Simulation summary

PBEsol on HSE06 bands predicts that electron transport in w-aluminium nitride has a drift mobility μd at T = 300 K of 770 cm2/V·s, a weighted mobility (T = 300 K) of 130 cm2/V·s, a diffusion coefficient D at 300 K of 20 cm²/s, a momentum scattering time (300 K) of 140 fs, a percentage of resistivity due to acoustic-phonon scattering, rounded to the nearest 5 percent of 55 and a PF_max (model, 300 K) of 22 μW/(cm K²).